First-principles data

Task: estimate the r²SCAN+rVV10 result for the reaction O(surface) + 2 HBr(g) → 2 Br(surface) + H2O(g) on clean rutile TiO2(110) surface after O → 2 Br exchange at 1.7 O sites per nm² (periodic surface cell, 1.15 nm² in area) (remark: not checked against measurements; a rebuilt layer, which a real surface needn't reach; sensitive to the slab's thickness).
Answer: mean ΔE_rxn from zero up to this coverage -1.27 eV and mean energy of reaction for raising the coverage from 0.9 per nm² to this value -1.18 eV

Task: estimate the rev-vdW-DF2//r²SCAN+rVV10 result for the reaction N(surface) + 3/2 Cl2(g) → 3 Cl(surface) + 1/2 N2(g) on initially bare β-Si3N4(10-10), after replacing 2.3 N per nm² by 3 Cl each (1.32 nm² cell) (remark: not checked against measurements; a rebuilt layer, which a real surface needn't reach).
Answer: mean ΔE_rxn from zero up to this coverage -6.37 eV

Q: What does HSE06//r²SCAN+rVV10 give for the reaction H(g) → H(surface) on restructured clean β-Ga2O3(010) after a surface hydrogen uptake of 14.6 atoms nm⁻² (periodic surface cell, 1.37 nm² in area) (remark: not checked against measurements; a rebuilt layer, which a real surface needn't reach)?
A: The mean ΔE_rxn from zero up to this coverage is -2.65 eV.

Q: What does rev-vdW-DF2//r²SCAN+rVV10 give for the reaction 1/2 I2(g) → I(surface) on initially unpassivated silver (111) surface with iodine adsorbed to an areal density of 10.4 atoms/nm² (periodic surface cell, 0.86 nm² in area) (remark: r2SCAN+rVV10 missed its lab check; a rebuilt layer, which a real surface needn't reach)?
A: The mean ΔE_rxn from zero up to this coverage is -1.00 eV and the mean energy of reaction for raising the coverage from 7.0 per nm² to this value is -0.69 eV.

Q: What does r²SCAN+rVV10 give for the reaction 1/2 F2(g) → F(surface) on initially unpassivated molybdenum (110) surface with fluorine adsorbed to an areal density of 7.2 atoms/nm² (periodic surface cell, 0.84 nm² in area) (remark: this method missed its lab check)?
A: The mean ΔE_rxn from zero up to this coverage is -4.38 eV and the mean energy of reaction for raising the coverage from 4.8 per nm² to this value is -4.42 eV.

Task: estimate the HSE06//r²SCAN+rVV10 result for the reaction OH(surface) + HF(g) → F(surface) + H2O(g) on hydroxylated m-HfO2(001) [7.6 bridging OH nm⁻², 3.8 OH nm⁻² → F] (periodic surface cell, 1.05 nm² in area) (remark: not checked against measurements).
Answer: mean ΔE_rxn from zero up to this coverage -0.47 eV and mean energy of reaction for raising the coverage from 1.9 per nm² to this value -0.45 eV

Task: estimate the r²SCAN+rVV10 result for the reaction O(surface) + F2(g) → 2 F(surface) + 1/2 O2(g) on α-MoO3(010) (initially bare) after replacement of 1.5 O/nm² with 2 F per O (periodic surface cell, 1.29 nm² in area) (remark: not checked against measurements; the slab may be too thin).
Answer: mean ΔE_rxn from zero up to this coverage -3.46 eV

Q: What does RPBE//r²SCAN+rVV10 give for the reaction H(surface) + HF(g) → F(surface) + H2(g) on H-passivated Si(110) (one H per top Si atom) in which 9.6 H/nm² have been swapped for F (periodic surface cell, 1.25 nm² in area) (remark: r2SCAN+rVV10 missed its lab check on metals)?
A: The mean ΔE_rxn from zero up to this coverage is -0.76 eV and the mean energy of reaction for raising the coverage from 7.2 per nm² to this value is -0.67 eV.

Q: What does rev-vdW-DF2//r²SCAN+rVV10 give for the reaction HF(g) → HF(surface, split or whole) on restructured a-InGaZnO4 with OH groups after adsorption of 6.9 HF molecules per nm² (periodic surface cell, 1.16 nm² in area) (remark: not checked against measurements; a rebuilt layer, which a real surface needn't reach; one patch of a glass that a learned potential made)?
A: The mean ΔE_rxn from zero up to this coverage is -1.10 eV and the mean energy of reaction for raising the coverage from 5.2 per nm² to this value is -0.96 eV.

Task: estimate the HSE06//r²SCAN+rVV10 result for the reaction HCl(g) → HCl(surface, split or whole) on Si0.5Ge0.5(100)-(2×1), with one H on each dimer atom, after adsorbing 1.6 HCl per nm² (periodic surface cell, 1.23 nm² in area) (remark: r2SCAN+rVV10 missed its lab check on metals; a rebuilt layer, which a real surface needn't reach; one random arrangement of the alloy).
Answer: mean ΔE_rxn from zero up to this coverage -0.68 eV and mean energy of reaction for raising the coverage from 0.8 per nm² to this value -0.66 eV

Task: estimate the r²SCAN+rVV10 result for the reaction 1/2 F2(g) → F(surface) on initially unpassivated tungsten (110) surface with fluorine adsorbed to an areal density of 3.5 atoms/nm² (periodic surface cell, 0.85 nm² in area) (remark: this method missed its lab check).
Answer: mean ΔE_rxn from zero up to this coverage -4.19 eV and mean energy of reaction for raising the coverage from 1.2 per nm² to this value -4.23 eV

Task: estimate the r²SCAN+rVV10 result for the reaction HCl(g) → HCl(surface, split or whole) on AlN(10-10), with one NH2 on each top Al and one H on each top N, after adsorbing 1.1 HCl per nm² (periodic surface cell, 0.93 nm² in area) (remark: not checked against measurements).
Answer: mean ΔE_rxn from zero up to this coverage -1.59 eV

Q: What does RPBE//r²SCAN+rVV10 give for the reaction 1/2 H2(g) → H(surface) on initially unpassivated copper (110) surface with hydrogen adsorbed to an areal density of 11.2 atoms/nm² (periodic surface cell, 0.72 nm² in area) (remark: r2SCAN+rVV10 missed its lab check)?
A: The mean ΔE_rxn from zero up to this coverage is -0.04 eV and the mean energy of reaction for raising the coverage from 8.4 per nm² to this value is -0.07 eV.

Task: estimate the RPBE//r²SCAN+rVV10 result for the reaction I(g) → I(surface) on initially unpassivated platinum (111) surface with iodine adsorbed to an areal density of 3.7 atoms/nm² (periodic surface cell, 0.80 nm² in area) (remark: r2SCAN+rVV10 missed its lab check; r2SCAN+rVV10's magnetism here may be an artefact).
Answer: mean ΔE_rxn from zero up to this coverage -2.04 eV

Q: What does rev-vdW-DF2//r²SCAN+rVV10 give for the reaction HF(g) → HF(surface, split or whole) on restructured a-SiO2 with F after adsorption of 5.5 HF molecules per nm² (periodic surface cell, 1.45 nm² in area) (remark: not checked against measurements; a rebuilt layer, which a real surface needn't reach; one patch of a glass that a learned potential made)?
A: The mean ΔE_rxn from zero up to this coverage is -0.70 eV and the mean energy of reaction for raising the coverage from 4.1 per nm² to this value is -0.78 eV.

Task: estimate the r²SCAN+rVV10 result for the reaction H2S(g) → S(surface) + H2(g) on initially bare Ir(111), after adsorbing 11.8 S per nm² (0.76 nm² cell) (remark: this method missed its lab check; a rebuilt layer, which a real surface needn't reach).
Answer: mean ΔE_rxn from zero up to this coverage -1.10 eV

Task: estimate the rev-vdW-DF2//r²SCAN+rVV10 result for the reaction Cl(g) → Cl(surface) on initially unpassivated ruthenium (0001) surface with chlorine adsorbed to an areal density of 4.0 atoms/nm² (periodic surface cell, 0.76 nm² in area) (remark: r2SCAN+rVV10 missed its lab check).
Answer: mean ΔE_rxn from zero up to this coverage -3.97 eV

Q: What does rev-vdW-DF2//r²SCAN+rVV10 give for the reaction O(surface) + F2(g) → 2 F(surface) + 1/2 O2(g) on fluorinated wurtzite ZnO(0001) surface with an initial bridging F coverage of 5.6 nm⁻² and 2.8 O atoms per nm² each replaced by 2 F atoms (periodic surface cell, 1.08 nm² in area) (remark: not checked against measurements; a rebuilt layer, which a real surface needn't reach; the polar slab has an unscreened field)?
A: The mean ΔE_rxn from zero up to this coverage is -4.49 eV.

Q: What does RPBE//r²SCAN+rVV10 give for the reaction H(g) → H(surface) on H/Ge(100), coverage 4.7 H nm⁻², adsorbed on the clean p(2×2) buckled-dimer reconstruction (periodic surface cell, 1.28 nm² in area) (remark: r2SCAN+rVV10 missed its lab check on metals)?
A: The mean ΔE_rxn from zero up to this coverage is -2.66 eV.

Q: What does (RPA+rSE)@PBEsol//r²SCAN+rVV10 give for the reaction HCl(g) → HCl(surface, split or whole) on otherwise bare Y2O3(111) slab in the bixbyite structure carrying 1.5 adsorbed HCl per nm² (periodic surface cell, 1.94 nm² in area) (remark: not checked against measurements; rSE may overbind here)?
A: The mean ΔE_rxn from zero up to this coverage is -3.17 eV.

Task: estimate the r²SCAN+rVV10 result for the reaction O(surface) + 2 HCl(g) → 2 Cl(surface) + H2O(g) on initially clean NiO(100) with 2.9 nm⁻² of O replaced, each by 2 Cl (periodic surface cell, 1.38 nm² in area) (remark: not checked against measurements; a rebuilt layer, which a real surface needn't reach).
Answer: mean ΔE_rxn from zero up to this coverage -1.52 eV and mean energy of reaction for raising the coverage from 0.7 per nm² to this value -1.59 eV

Task: estimate the RPA@PBEsol//r²SCAN+rVV10 result for the reaction OH(surface) + HCl(g) → Cl(surface) + H2O(g) on fully Si–OH terminated 4H-SiC(0001) (one OH per top Si) after Cl replaces 6.1 × 10¹⁴ OH per cm² (periodic surface cell, 0.98 nm² in area) (remark: r2SCAN+rVV10 missed its lab check on metals; on the hexagonally stacked one of this polytype's two terraces; the starting surface has a lower form).
Answer: mean ΔE_rxn from zero up to this coverage 0.44 eV

Q: What does r²SCAN+rVV10 give for the reaction O(g) → O(surface) on diamond(100)(2×1) + 7.9 O/nm², adsorbed on the bare symmetric-dimer surface (periodic surface cell, 1.01 nm² in area) (remark: this method missed its lab check on metals; a rebuilt layer, which a real surface needn't reach; r2SCAN+rVV10's magnetism here may be an artefact)?
A: The mean ΔE_rxn from zero up to this coverage is -5.70 eV.

Task: estimate the HSE06//r²SCAN+rVV10 result for the reaction HF(g) → HF(surface, split or whole) on hydroxylated rutile SnO2(110), with 4.7 terminal OH and 4.7 bridging OH per nm², after adsorbing 4.7 HF per nm² (1.29 nm² cell) (remark: not checked against measurements; sensitive to the slab's thickness).
Answer: mean ΔE_rxn from zero up to this coverage -0.96 eV and mean energy of reaction for raising the coverage from 3.1 per nm² to this value -1.02 eV

Q: What does rev-vdW-DF2//r²SCAN+rVV10 give for the reaction HCl(g) → HCl(surface, split or whole) on initially bare GaN(10-10) surface at HCl coverage of 6.1 nm⁻² (periodic surface cell, 0.99 nm² in area) (remark: not checked against measurements)?
A: The mean ΔE_rxn from zero up to this coverage is -2.76 eV and the mean energy of reaction for raising the coverage from 4.1 per nm² to this value is -2.32 eV.

Task: estimate the RPBE//r²SCAN+rVV10 result for the reaction H(g) → H(surface) on InP(110) surface carrying 2.7 adsorbed hydrogen atoms per nm², with no adsorbates beforehand (periodic surface cell, 1.47 nm² in area) (remark: r2SCAN+rVV10 missed its lab check on metals).
Answer: mean ΔE_rxn from zero up to this coverage -2.32 eV

Task: estimate the r²SCAN+rVV10 result for the reaction 1/2 F2(g) → F(surface) on initially clean NiSi(010) (Pnma setting, b the shortest axis) after adsorption of 7.1 F/nm² (periodic surface cell, 1.13 nm² in area) (remark: not checked against measurements; a rebuilt layer, which a real surface needn't reach; the starting surface has a lower form).
Answer: mean ΔE_rxn from zero up to this coverage -4.50 eV and mean energy of reaction for raising the coverage from 3.5 per nm² to this value -4.34 eV

Task: estimate the rev-vdW-DF2//r²SCAN+rVV10 result for the reaction NH3(g) → N(surface) + 3/2 H2(g) on initially unpassivated aluminum (110) surface with nitrogen adsorbed to an areal density of 6.7 atoms/nm² (periodic surface cell, 0.90 nm² in area) (remark: r2SCAN+rVV10 missed its lab check; a rebuilt layer, which a real surface needn't reach).
Answer: mean ΔE_rxn from zero up to this coverage -0.94 eV

Q: What does RPBE//r²SCAN+rVV10 give for the reaction Cl(g) → Cl(surface) on TiN(111), with a full layer of O in the places of the next N, after adsorbing 6.5 Cl per nm² (periodic surface cell, 0.93 nm² in area) (remark: not checked against measurements; a rebuilt layer, which a real surface needn't reach)?
A: The mean ΔE_rxn from zero up to this coverage is -2.68 eV.

Task: estimate the rev-vdW-DF2//r²SCAN+rVV10 result for the reaction 1/2 I2(g) → I(surface) on initially bare NiAl(110), after adsorbing 4.3 I per nm² (0.92 nm² cell) (remark: r2SCAN+rVV10 missed its lab check).
Answer: mean ΔE_rxn from zero up to this coverage -1.61 eV and mean energy of reaction for raising the coverage from 1.1 per nm² to this value -1.62 eV

Q: What does RPBE//r²SCAN+rVV10 give for the reaction Cl(g) → Cl(surface) on 1L MoS2, adsorbed chlorine at an areal density of 8.6 atoms/nm² (periodic surface cell, 1.40 nm² in area) (remark: not checked against measurements; a rebuilt layer, which a real surface needn't reach)?
A: The mean ΔE_rxn from zero up to this coverage is -0.93 eV.

Q: What does RPA@PBEsol//r²SCAN+rVV10 give for the reaction HBr(g) → HBr(surface, split or whole) on initially clean monoclinic ZrO2(-111) with 3.0 HBr per nm² adsorbed (periodic surface cell, 1.33 nm² in area) (remark: not checked against measurements; a rebuilt layer, which a real surface needn't reach)?
A: The mean ΔE_rxn from zero up to this coverage is -1.84 eV.